Relaxed structures from a DFT study of these cases:
- an O vacancy with added 2 H near the interface of amorphous La2O3 on amorphous HfO2
- an O vacancy near the interface of amorphous La2O3 on amorphous HfO2

They can include metastable forms and reference structures, such as a clean host or a free molecule. Learned potentials proposed many of the starting structures, and made any amorphous part.

A periodic cell (H2Hf40La36O133, charge -1, net moment 1 μB), relaxed in HSE06:
211
Lattice="11 0 0 0 11 0 0 0 24.8596" pbc="T T T"
La 1.923 9.227 0.053
O 4.434 6.168 0.318
Hf 9.598 7.123 0.312
O 8.252 2.209 0.375
La 1.148 4.769 0.466
O 0.496 7.484 0.829
La 7.584 10.55 0.909
O 0.702 10.889 0.86
La 4.415 1.942 1.102
O 8.797 8.522 1.433
O 0.271 2.987 1.531
La 7.513 4.358 1.499
O 5.883 8.58 1.561
O 9.46 5.607 1.664
O 2.838 8.617 2.006
O 6.007 0.584 2.269
O 4.122 3.721 2.476
La 4.046 5.978 2.845
La 0.773 0.76 2.971
O 1.513 5.627 2.96
O 6.388 5.754 3.08
O 3.253 0.804 3.196
La 0.806 7.863 3.226
La 4.546 9.76 3.169
O 9.485 0.22 3.422
La 7.724 7.698 3.402
O 8.105 3.482 3.566
La 10.559 4.176 3.631
La 7.528 1.228 4.041
O 9.789 7.774 4.411
O 1.07 9.921 4.393
O 1.013 2.558 4.513
O 6.663 9.451 4.455
La 3.492 2.761 4.557
O 3.946 8.116 4.871
O 4.181 4.996 5.07
O 5.787 2.335 5.332
La 6.545 4.567 5.268
La 9.866 10.036 5.619
O 10.127 4.367 5.848
O 7.338 6.686 5.769
La 2.634 10.496 6.113
O 8.431 0.832 6.176
La 5.763 8.37 6.421
O 0.703 7.479 6.53
La 2.749 6.473 6.556
La 9.616 6.515 6.635
O 2.838 1.922 6.735
La 0.542 2.643 6.903
O 5.042 10.55 7.004
O 0.583 10.787 7.073
La 6.598 1.28 7.455
O 3.022 8.754 7.643
O 9.139 8.784 7.586
O 1.762 4.51 7.718
O 4.391 5.77 8.027
O 6.583 3.538 8.057
La 3.912 3.457 8.315
La 0.63 8.842 8.487
O 5.86 8.309 8.874
O 9.715 6.007 8.962
O 0.494 2.215 9.223
La 4.313 9.998 9.229
O 7.416 0.254 9.521
O 4.468 1.35 9.515
La 8.027 8.93 9.636
La 7.864 4.778 9.708
La 0.691 4.956 9.924
O 1.905 7.051 9.975
O 2.106 10.242 9.963
La 4.301 6.639 10.077
La 9.665 0.979 10.219
O 10.245 9.606 10.29
O 2.897 3.817 10.437
O 9.396 3.38 10.517
La 2.075 1.392 10.657
H 7.018 6.881 10.807
O 6.079 4.047 11.177
La 5.994 1.724 11.327
O 4.017 8.531 11.595
La 1.421 8.759 11.707
O 8.254 1.315 12.146
O 0.083 1.257 12.18
O 3.756 1.493 12.349
O 8.301 5.28 12.34
O 10.84 7.113 12.341
O 7.748 9.545 12.295
O 0.969 4.634 12.428
O 4.445 5.79 12.405
La 9.653 3.315 12.845
La 3.177 3.802 12.846
Hf 6.407 5.036 12.934
La 8.666 7.575 13.021
O 1.994 10.59 13.277
Hf 4.278 7.629 13.358
H 7.221 3.236 13.491
Hf 8.037 0.001 13.597
O 5.995 0.687 13.595
O 2.273 7.421 13.56
O 6.288 7.111 13.67
Hf 0.756 6.145 13.803
Hf 3.82 0.296 14.009
Hf 0.373 0.527 14.093
O 9.833 9.869 14.15
O 4.404 9.378 14.449
O 9.563 1.502 14.502
O 1.323 2.236 14.589
O 5.4 4.417 14.656
O 10.619 4.55 14.739
Hf 6.185 2.392 14.949
O 2.417 4.973 14.889
O 4.125 1.979 15.037
O 7.886 5.801 14.988
O 10.3 7.215 14.999
O 4.475 7.013 15.495
O 7.637 8.898 15.491
O 7.486 0.716 15.644
Hf 6.559 7.073 15.786
Hf 1.128 3.654 15.947
O 2.723 10.842 15.922
O 8.081 3.271 16.058
Hf 9.702 8.898 16.051
O 10.985 0.036 16.184
Hf 4.121 4.867 16.172
Hf 9.43 5.425 16.185
Hf 3.95 9.073 16.442
O 5.124 0.011 16.477
Hf 9.263 1.437 16.604
O 5.42 2.966 16.89
O 2.893 3.396 16.893
O 0.442 5.64 16.894
Hf 6.834 10.234 17.037
O 8.773 7.182 17.105
Hf 3.753 1.497 17.187
O 10.687 2.88 17.167
O 2.225 8.354 17.199
O 5.925 5.545 17.285
O 5.747 8.425 17.252
O 8.829 10.443 17.428
Hf 1.433 10.335 17.543
O 3.358 6.027 17.669
O 10.837 8.951 17.724
Hf 7.115 3.616 17.832
O 1.834 1.354 18.064
O 8.738 4.871 18.064
O 7.94 1.8 18.206
Hf 1.434 6.581 18.32
O 3.484 10.307 18.264
O 1.417 4.51 19.038
Hf 4.845 6.231 19.01
O 6.233 10.313 18.985
O 10.13 1.038 19.234
O 4.59 1.677 19.155
Hf 0.558 2.627 19.181
Hf 8.882 6.519 19.196
O 8.458 8.502 19.239
Hf 9.843 10.002 19.325
O 0.926 10.264 19.556
O 6.847 6.51 19.703
O 10.848 6.956 19.651
O 6.997 3.389 19.844
O 4.42 4.547 19.881
Hf 4.457 10.786 19.95
O 2.709 6.639 20.108
O 4.777 7.941 20.095
Hf 6.675 8.637 20.167
O 9.926 3.316 20.324
Hf 8.435 1.856 20.36
Hf 5.24 2.833 20.807
O 8.445 10.738 20.787
O 1.7 2.617 20.864
Hf 2.417 4.675 20.854
O 3.141 9.65 21.155
O 9.064 5.884 21.301
O 10.329 9.129 21.252
O 5.721 9.965 21.413
O 0.63 5.221 21.523
Hf 1.214 9.953 21.47
O 4.11 1.058 21.661
O 6.7 1.687 21.657
Hf 3.595 7.653 21.847
O 7.548 7.967 21.826
Hf 10.803 7.029 21.949
O 3.705 3.49 22.07
Hf 10.11 4.046 22.289
O 6.085 4.247 22.3
O 9.083 2.199 22.422
O 1.525 8.137 22.43
Hf 7.327 5.948 22.469
Hf 8.559 9.586 22.541
O 2.982 5.852 22.596
O 1.084 0.435 22.7
O 5.356 6.7 22.692
Hf 2.44 2.039 22.86
Hf 4.982 10.733 23.127
O 0.631 3.128 23.388
O 8.372 4.408 23.391
O 9.692 8.101 23.365
Hf 7.248 2.587 23.492
Hf 4.474 4.774 23.639
O 10.597 5.762 23.68
O 4.092 8.839 23.65
O 6.68 9.458 23.84
O 9.058 10.753 23.982
O 3.356 0.604 24.135
O 6.047 0.996 24.213
O 3.044 3.44 24.448
O 7.401 6.635 24.422
La 10.444 1.471 24.59
Hf 5.67 7.759 24.631
O 5.849 3.634 24.755

A periodic cell (H2Hf40La36O133, charge -2), relaxed in HSE06:
211
Lattice="11 0 0 0 11 0 0 0 24.8596" pbc="T T T"
La 1.9 9.233 0.063
O 4.434 6.167 0.336
Hf 9.614 7.129 0.341
O 8.248 2.207 0.384
La 1.191 4.793 0.459
O 0.686 10.907 0.846
O 0.499 7.491 0.891
La 7.583 10.559 0.893
La 4.435 1.942 1.102
O 8.774 8.542 1.413
O 0.293 3.006 1.516
La 7.489 4.355 1.533
O 5.868 8.566 1.579
O 9.428 5.624 1.696
O 2.836 8.679 2.009
O 6.025 0.574 2.267
O 4.245 3.728 2.492
O 1.574 5.602 2.949
La 4.119 5.986 2.881
La 0.82 0.761 2.96
O 3.288 0.841 3.132
O 6.431 5.769 3.098
La 4.563 9.772 3.171
La 0.923 7.855 3.325
La 7.763 7.701 3.4
O 9.55 0.244 3.458
O 8.129 3.457 3.576
La 10.576 4.172 3.588
La 7.555 1.202 4.041
O 9.841 7.822 4.384
O 6.682 9.457 4.444
O 1.152 9.96 4.415
O 1.054 2.57 4.485
La 3.541 2.766 4.535
O 3.954 8.041 4.809
O 4.256 4.964 5.124
O 5.805 2.289 5.303
La 6.618 4.518 5.357
La 9.94 10.057 5.629
O 10.147 4.36 5.803
O 7.402 6.684 5.764
O 8.434 0.8 6.188
La 2.695 10.511 6.167
O 0.79 7.491 6.425
La 5.803 8.352 6.406
La 2.813 6.45 6.554
La 9.684 6.523 6.589
O 2.874 1.911 6.714
La 0.571 2.665 6.846
O 5.049 10.531 6.997
O 0.647 10.807 7.107
La 6.596 1.263 7.452
O 1.801 4.487 7.633
O 9.304 8.777 7.578
O 3.096 8.704 7.672
O 6.606 3.601 7.868
O 4.39 5.756 8.107
La 3.953 3.45 8.257
La 0.691 8.803 8.477
O 6.069 8.382 8.747
O 9.732 5.924 8.862
O 0.506 2.304 9.202
La 4.409 9.858 9.279
O 7.453 0.345 9.505
O 4.46 1.32 9.492
La 8.127 9.005 9.609
La 7.808 4.874 9.674
La 0.547 4.811 9.911
O 1.736 6.998 9.972
O 2.177 10.176 9.962
La 9.686 1.063 10.217
La 3.926 6.337 10.223
O 10.345 9.677 10.285
O 2.895 3.902 10.399
La 2.141 1.342 10.516
O 9.358 3.449 10.504
H 7.499 7.076 10.757
O 6.001 4.123 11.005
La 5.976 1.757 11.346
O 3.978 8.362 11.554
La 1.313 8.802 11.737
O 0.13 1.276 12.148
O 8.272 1.3 12.109
O 3.68 1.378 12.313
O 8.15 5.271 12.33
O 7.69 9.559 12.291
O 0.874 4.652 12.401
O 10.741 7.141 12.357
O 4.248 5.649 12.537
La 9.459 3.358 12.89
La 2.976 3.654 12.909
Hf 6.274 4.876 12.9
La 8.538 7.539 13.011
H 5.323 3.097 13.105
O 1.953 10.54 13.341
Hf 4.196 7.554 13.368
Hf 8.014 0.016 13.573
O 5.967 0.71 13.574
O 2.182 7.443 13.56
O 6.198 7.037 13.654
Hf 0.691 6.153 13.776
Hf 3.805 0.273 14.022
Hf 0.344 0.558 14.057
O 9.796 9.898 14.135
O 4.362 9.338 14.426
O 9.533 1.518 14.488
O 1.312 2.255 14.581
O 5.491 4.525 14.824
O 10.587 4.561 14.757
Hf 6.175 2.454 14.895
O 2.386 4.948 14.899
O 4.092 1.995 15.018
O 7.939 5.895 15.047
O 10.328 7.244 15.031
O 4.371 6.997 15.505
O 7.624 8.83 15.523
O 7.451 0.693 15.626
Hf 6.455 7.007 15.745
O 2.707 10.845 15.933
O 8.019 3.219 16.036
Hf 1.087 3.658 15.965
Hf 9.704 8.925 16.047
O 10.96 0.048 16.172
Hf 4.074 4.852 16.198
Hf 9.471 5.517 16.219
Hf 3.914 9.053 16.432
O 5.094 10.969 16.449
Hf 9.221 1.434 16.582
O 5.394 2.944 16.916
O 2.852 3.377 16.91
O 0.481 5.623 16.917
Hf 6.811 10.192 17.002
Hf 3.755 1.492 17.178
O 10.663 2.859 17.187
O 8.929 7.232 17.201
O 2.197 8.35 17.228
O 5.705 8.388 17.222
O 5.904 5.553 17.319
O 8.794 10.454 17.438
Hf 1.418 10.357 17.547
O 3.352 6.023 17.707
O 10.827 9.012 17.738
Hf 7.098 3.618 17.812
O 8.71 4.893 18.048
O 1.829 1.353 18.086
O 7.963 1.822 18.224
Hf 1.44 6.592 18.348
O 3.473 10.303 18.268
Hf 4.853 6.232 19.03
O 6.213 10.281 18.964
O 1.41 4.512 19.068
O 4.583 1.667 19.163
Hf 0.552 2.627 19.194
Hf 8.889 6.528 19.209
O 10.137 1.041 19.299
O 8.46 8.509 19.288
Hf 9.839 10.012 19.336
O 0.93 10.267 19.572
O 6.852 6.52 19.728
O 10.856 6.974 19.677
O 6.976 3.394 19.835
O 4.408 4.554 19.906
Hf 4.45 10.78 19.945
O 2.699 6.646 20.138
O 4.774 7.944 20.115
Hf 6.674 8.645 20.189
O 9.916 3.343 20.331
Hf 8.43 1.872 20.361
Hf 5.235 2.834 20.807
O 8.423 10.745 20.799
O 1.697 2.621 20.88
Hf 2.412 4.676 20.874
O 3.143 9.653 21.175
O 9.07 5.897 21.33
O 10.326 9.145 21.271
O 5.72 9.981 21.417
O 0.629 5.235 21.545
Hf 1.214 9.964 21.48
O 4.105 1.062 21.668
O 6.702 1.704 21.663
Hf 3.586 7.653 21.863
O 7.541 7.976 21.856
Hf 10.802 7.042 21.968
O 3.708 3.494 22.087
Hf 10.109 4.058 22.298
O 6.09 4.256 22.303
O 9.089 2.213 22.431
O 1.522 8.147 22.447
Hf 7.328 5.957 22.484
Hf 8.566 9.594 22.544
O 2.971 5.854 22.627
O 1.081 0.448 22.707
O 5.348 6.7 22.704
Hf 2.443 2.041 22.87
Hf 4.972 10.733 23.131
O 0.642 3.144 23.392
O 8.377 4.416 23.404
O 9.703 8.114 23.39
Hf 7.251 2.597 23.496
Hf 4.483 4.779 23.645
O 10.608 5.776 23.709
O 4.084 8.839 23.663
O 6.665 9.466 23.853
O 9.055 10.775 23.974
O 3.351 0.604 24.142
O 6.041 1.004 24.208
O 7.393 6.639 24.431
O 3.056 3.443 24.467
La 10.442 1.495 24.591
Hf 5.667 7.761 24.643
O 5.858 3.641 24.753

A periodic cell (H2Hf40La36O133, charge -2), relaxed in HSE06:
211
Lattice="11 0 0 0 11 0 0 0 24.8596" pbc="T T T"
La 1.909 9.228 0.056
O 4.436 6.174 0.327
Hf 9.595 7.122 0.325
O 8.247 2.213 0.384
La 1.162 4.782 0.477
O 0.698 10.902 0.848
O 0.489 7.489 0.86
La 7.583 10.55 0.908
La 4.417 1.942 1.104
O 8.778 8.525 1.428
O 0.277 2.992 1.531
La 7.492 4.356 1.539
O 5.875 8.585 1.564
O 9.44 5.609 1.677
O 2.833 8.644 2.004
O 6.008 0.58 2.267
O 4.17 3.719 2.488
O 1.531 5.607 2.949
La 4.088 5.974 2.879
La 0.785 0.757 2.964
O 6.401 5.769 3.083
O 3.261 0.815 3.168
La 4.552 9.763 3.168
La 0.853 7.85 3.265
O 9.498 0.219 3.414
La 7.731 7.69 3.411
O 8.125 3.474 3.592
La 10.561 4.169 3.626
La 7.536 1.227 4.034
O 9.809 7.781 4.402
O 1.099 9.928 4.392
O 1.018 2.549 4.506
O 6.658 9.446 4.451
La 3.509 2.757 4.556
O 3.953 8.066 4.838
O 4.2 4.972 5.105
O 5.78 2.297 5.314
La 6.57 4.528 5.409
La 9.885 10.039 5.615
O 10.154 4.372 5.846
O 7.355 6.695 5.78
La 2.651 10.499 6.125
O 8.433 0.821 6.162
La 5.764 8.367 6.419
O 0.741 7.477 6.483
La 2.776 6.457 6.564
La 9.644 6.524 6.62
O 2.84 1.915 6.735
La 0.539 2.64 6.894
O 5.061 10.545 6.997
O 0.606 10.769 7.067
La 6.609 1.289 7.451
O 3.064 8.739 7.63
O 9.184 8.778 7.561
O 1.776 4.495 7.723
O 6.737 3.626 7.818
O 4.41 5.741 8.04
La 3.875 3.447 8.336
La 0.66 8.82 8.478
O 5.882 8.3 8.867
O 9.765 6.065 8.953
O 0.467 2.17 9.182
La 4.353 10.001 9.242
O 7.467 0.22 9.447
O 4.516 1.364 9.47
La 8.074 8.919 9.621
La 7.903 4.808 9.659
O 2.144 10.209 9.945
La 0.696 4.959 9.951
O 1.921 7.032 9.967
La 4.338 6.623 10.088
La 9.638 0.985 10.204
O 10.283 9.623 10.259
O 2.846 3.724 10.441
O 9.419 3.405 10.482
La 2.033 1.363 10.638
H 7.112 6.928 10.779
O 6.051 4.13 10.963
La 5.93 1.791 11.374
O 4.021 8.502 11.596
La 1.405 8.75 11.704
O 8.225 1.323 12.117
O 0.075 1.242 12.169
O 3.708 1.402 12.322
O 8.239 5.229 12.315
O 10.801 7.11 12.328
O 7.764 9.532 12.297
O 0.927 4.634 12.417
O 4.375 5.746 12.399
La 9.627 3.333 12.835
Hf 6.305 4.92 12.847
La 3.145 3.709 12.914
La 8.596 7.506 13.029
O 1.966 10.554 13.302
Hf 4.245 7.591 13.361
H 7.302 3.257 13.512
O 2.237 7.42 13.549
Hf 8.021 0.016 13.578
O 5.976 0.683 13.581
O 6.234 7.076 13.674
Hf 0.73 6.141 13.788
Hf 3.813 0.274 14.01
Hf 0.354 0.523 14.089
O 9.815 9.89 14.177
O 4.382 9.354 14.445
O 9.549 1.514 14.481
O 1.315 2.242 14.567
O 5.465 4.519 14.747
O 10.607 4.548 14.744
Hf 6.143 2.461 14.869
O 2.402 4.965 14.895
O 4.093 2.001 14.997
O 7.94 5.887 15.025
O 10.323 7.224 14.998
O 4.406 7.008 15.504
O 7.627 8.851 15.526
O 7.472 0.72 15.627
Hf 6.492 7.034 15.759
Hf 1.112 3.649 15.94
O 2.711 10.85 15.923
O 8.104 3.306 16.066
Hf 9.694 8.873 16.052
O 10.985 0.096 16.195
Hf 4.102 4.868 16.188
Hf 9.435 5.409 16.218
Hf 3.929 9.063 16.439
O 5.105 0.004 16.454
Hf 9.245 1.442 16.576
O 5.394 2.973 16.878
O 2.871 3.388 16.897
O 0.454 5.627 16.905
Hf 6.825 10.227 17.006
Hf 3.756 1.503 17.177
O 10.68 2.885 17.18
O 8.888 7.178 17.167
O 2.206 8.355 17.213
O 5.721 8.413 17.233
O 5.914 5.556 17.312
O 8.813 10.456 17.426
Hf 1.424 10.358 17.542
O 3.353 6.027 17.696
O 10.83 8.996 17.724
Hf 7.102 3.605 17.816
O 1.839 1.361 18.084
O 8.712 4.87 18.093
O 7.948 1.809 18.207
Hf 1.432 6.583 18.327
O 3.478 10.309 18.262
Hf 4.85 6.237 19.025
O 6.222 10.305 18.966
O 1.414 4.518 19.058
O 4.592 1.679 19.152
Hf 0.554 2.635 19.185
Hf 8.888 6.529 19.202
O 10.132 1.048 19.276
O 8.455 8.514 19.252
Hf 9.836 10.017 19.322
O 0.924 10.272 19.561
O 6.849 6.523 19.728
O 10.856 6.971 19.666
O 6.983 3.388 19.84
O 4.415 4.555 19.898
Hf 4.454 10.789 19.941
O 2.706 6.648 20.128
O 4.775 7.954 20.101
Hf 6.676 8.651 20.174
O 9.92 3.335 20.334
Hf 8.431 1.871 20.362
Hf 5.236 2.837 20.81
O 8.429 10.745 20.792
O 1.697 2.626 20.874
Hf 2.415 4.682 20.867
O 3.139 9.659 21.162
O 9.07 5.897 21.32
O 10.324 9.142 21.259
O 5.719 9.982 21.411
O 0.63 5.233 21.539
Hf 1.21 9.964 21.47
O 4.106 1.066 21.659
O 6.699 1.701 21.667
O 7.548 7.981 21.838
Hf 3.589 7.66 21.85
Hf 10.801 7.04 21.959
O 3.704 3.497 22.083
Hf 10.107 4.058 22.296
O 6.082 4.257 22.304
O 9.084 2.209 22.431
O 1.522 8.149 22.437
Hf 7.324 5.959 22.468
Hf 8.564 9.596 22.543
O 2.977 5.861 22.615
O 1.078 0.447 22.699
O 5.351 6.709 22.694
Hf 2.436 2.046 22.864
Hf 4.978 10.741 23.126
O 0.633 3.138 23.394
O 8.369 4.418 23.393
O 9.7 8.115 23.38
Hf 7.247 2.599 23.5
Hf 4.475 4.781 23.647
O 10.6 5.772 23.697
O 4.087 8.848 23.655
O 6.672 9.469 23.843
O 9.055 10.765 23.984
O 3.35 0.61 24.133
O 6.04 1.005 24.214
O 7.397 6.646 24.418
O 3.046 3.448 24.461
La 10.438 1.487 24.593
Hf 5.667 7.766 24.633
O 5.85 3.642 24.761
